Simulation summary

crystal, space group, system, functional, remark, result
SnCdK2S4, I-42m, -, SevenNet-l3i5 (machine-learned potential), -, "C44 4.85 GPa; ν (Hill average) 0.305; speed of sound (longitudinal, polycrystalline) 3.090 km s⁻¹; transverse sound velocity v_t of the polycrystalline aggregate 1.635 km s⁻¹; Θ_D (elastic) 181.8 K"
TiSi2NbC4, P3m1, "neutral Ti vacancy, 32-atom cell", MS0, -, N(E) within ~0.4 eV of E_F 0.320 states/eV per atom
SnGe2SiTe2S6, P1, -, SCAN+rVV10, -, calculated E_g 1.6 eV
chalcopyrite cadmium tin diphosphide, I-42d, "Sc-on-Cd substitution, sublattice concentration 1/8", r2SCAN+D3(BJ)-ATM, doubtful, total spin moment m_s of the cell 0.407 Bohr magnetons; maximum atom-resolved spin moment 0.126 Bohr magnetons
ordered Ba0.5Sr0.5Co2P4, P4/mmm, -, DFT (PBEsol), -, E_form -0.7 eV atom⁻¹
Hf3ZrSeTe7, Cm, "sheet, 1 layer", vdW-DF, -, N(E) within ~0.2 eV of E_F 0.189 states/eV per atom
BiPbSbO6, P312, -, HSE06 hybrid DFT, -, "speed of sound (longitudinal, polycrystalline) 4.474 km s⁻¹; transverse sound velocity v_t of the polycrystalline aggregate 2.347 km s⁻¹; Θ_D (elastic) 313.9 K"
NiCoFe3, -, "slab cut parallel to the (11-20) plane, about 7 Å thick, with manganese in place of the outermost iron", HSE06 hybrid DFT, -, N(E) within ~0.2 eV of E_F 0.253 states/eV per atom; spin polarization near E_F -8.65 %; maximum atom-resolved spin moment 4.178 Bohr magnetons
Ba5Ge2Bi, I4/mcm, -, r2SCAN+SOC, -, N(E) within ~0.4 eV of E_F 0.432 states/eV per atom
FeMoTi2, P4/mmm, "(1 1 0)-oriented surface, thickness t = 8.5 Å", optPBE-vdW, doubtful: it includes the strain energy of another functional's geometry, specific surface energy 2.4 J/m^2
LaBS3, P2_1/m, "(1 0 0)-oriented surface, thickness t = 5.0 Å", DFT-LDA, doubtful: it includes the strain energy of another functional's geometry, specific surface energy 0.3 J/m^2
R-Nb2O5, C2/m, "Si substituting for O (next to 2 Nb), 1 in 30", DFT (PBEsol), doubtful, total spin moment m_s of the cell 0.147 Bohr magnetons; maximum atom-resolved spin moment 0.052 Bohr magnetons
W5Mo3, R32, "(10-10) surface, 4.1 Å film", optB88-vdW, -, N(E) within ~0.2 eV of E_F 1.056 states/eV per atom
Ti4C3O, Cmmm, "neutral Ti vacancy (next to 4 C and 2 O), 32-atom cell, from the pure elements", vdW-DF3-opt2, doubtful: it includes the strain energy of another functional's geometry, E_form 5.2 eV
AlTi2, P6_3/mmc, "neutral Ti-on-Al antisite defect, 36-site supercell", r2SCAN+rVV10, -, N(E) within ~0.4 eV of E_F 0.979 states/eV per atom
OsAcCaO6, P312, "Br-on-O substitution, sublattice concentration 1/18", DFT (PBEsol), doubtful: two programs disagree under PBEsol, maximum atom-resolved spin moment 0.969 Bohr magnetons